First-principles data

DFT-r2SCAN gives In6 Sn2 Sr1 (P4/mmm, #123) a 5s-projected electron count per In site in the occupied bands of 1.3, an EF-referenced center of mass of the occupied In 5s partial DOS of -4.54 eV, a 5p-projected electron count per In site in the occupied bands of 1.7, an EF-referenced center of mass of the occupied In 5p partial DOS of -3.54 eV, a 5s-projected electron count per Sn site in the occupied bands of 1.5 and an EF-referenced center of mass of the occupied Sn 5s partial DOS of -7.08 eV.
DFT-r2SCAN predicts that ErPtSb (F-43m) has a 5p-projected electron count per Sb site in the occupied bands of 3.6 and a DOS-weighted average of E − E_VBM over occupied Sb 5p states of -3.64 eV.
r2SCAN+rVV10 predicts that F2 Ra2 Te1 (I4/mmm, #139) has a 5s-projected electron count per Te site in the occupied bands of 1.9, a DOS-weighted average of E − E_VBM over occupied Te 5s states of -9.18 eV, a 5p-projected electron count per Te site in the occupied bands of 5.4, a DOS-weighted average of E − E_VBM over occupied Te 5p states of -0.90 eV, a 2p-projected electron count per F site in the occupied bands of 5.8 and a DOS-weighted average of E − E_VBM over occupied F 2p states of -4.94 eV.
r2SCAN+U predicts that NiCr3P6Te2O24 (P1) has a 3d-projected electron count per Ni site in the occupied bands of 8.2, a DOS-weighted average of E − E_VBM over occupied Ni 3d states of -2.91 eV, a 3d-projected electron count per Cr site in the occupied bands of 4.0, a DOS-weighted average of E − E_VBM over occupied Cr 3d states of -2.59 eV, a 3p-projected electron count per P site in the occupied bands of 1.0 and a DOS-weighted average of E − E_VBM over occupied P 3p states of -6.00 eV.
DFT-r2SCAN gives Au9 La3 Sn2 (Immm, #71) a 5s-projected electron count per Sn site in the occupied bands of 1.6, an EF-referenced center of mass of the occupied Sn 5s partial DOS of -7.50 eV, a 5p-projected electron count per Sn site in the occupied bands of 2.9 and an EF-referenced center of mass of the occupied Sn 5p partial DOS of -3.48 eV.
DFT-r2SCAN predicts that F6 Ir1 K2 Li1 (Fm-3m, #225) has a 3p-projected electron count per K site in the occupied bands of 6.0, a DOS-weighted average of E − E_VBM over occupied K 3p states of -12.62 eV, a 5d-projected electron count per Ir site in the occupied bands of 7.0, a DOS-weighted average of E − E_VBM over occupied Ir 5d states of -1.91 eV, a 2p-projected electron count per F site in the occupied bands of 5.7 and a DOS-weighted average of E − E_VBM over occupied F 2p states of -4.90 eV.
DFT-r2SCAN predicts that La2 Si1 Zn1 (Imm2, #44) has a 3p-projected electron count per Si site in the occupied bands of 3.1 and an EF-referenced center of mass of the occupied Si 3p partial DOS of -2.12 eV.
DFT-r2SCAN gives Cs1 O6 Te2 (R-3m, #166) a 2p-projected electron count per O site in the occupied bands of 4.9 and a DOS-weighted average of E − E_VBM over occupied O 2p states of -3.83 eV.
DFT-r2SCAN gives CaScIr (P4/nmm) a 3d-projected electron count per Sc site in the occupied bands of 1.8, an EF-referenced center of mass of the occupied Sc 3d partial DOS of -2.51 eV, a 5d-projected electron count per Ir site in the occupied bands of 8.4 and an EF-referenced center of mass of the occupied Ir 5d partial DOS of -2.61 eV.
DFT-r2SCAN predicts that Au1 Pt2 Sc5 (Pbam, #55) has a 3d-projected electron count per Sc site in the occupied bands of 1.8, an EF-referenced center of mass of the occupied Sc 3d partial DOS of -2.07 eV, a 5d-projected electron count per Pt site in the occupied bands of 9.0, an EF-referenced center of mass of the occupied Pt 5d partial DOS of -3.65 eV, a 5d-projected electron count per Au site in the occupied bands of 9.5 and an EF-referenced center of mass of the occupied Au 5d partial DOS of -5.81 eV.
r2SCAN+rVV10 gives C6H8N4S (C2/c, #15) a 2p-projected electron count per C site in the occupied bands of 2.6, a DOS-weighted average of E − E_VBM over occupied C 2p states of -5.62 eV, a 1s-projected electron count per H site in the occupied bands of 0.6, a DOS-weighted average of E − E_VBM over occupied H 1s states of -6.95 eV, a 2p-projected electron count per N site in the occupied bands of 3.7 and a DOS-weighted average of E − E_VBM over occupied N 2p states of -5.49 eV.
r2SCAN+rVV10 gives Cu1 S3 Sb1 (R-3, #148) a 3d-projected electron count per Cu site in the occupied bands of 9.7, a DOS-weighted average of E − E_VBM over occupied Cu 3d states of -1.96 eV, a 5s-projected electron count per Sb site in the occupied bands of 1.5, a DOS-weighted average of E − E_VBM over occupied Sb 5s states of -10.41 eV, a 5p-projected electron count per Sb site in the occupied bands of 2.5 and a 3p-projected electron count per S site in the occupied bands of 4.6.